Calculations on In5GaAs3Bi3 (P3m1) with PET-MAD-S 1.6 (machine-learned potential) yield a volume of 32 Å³/atom.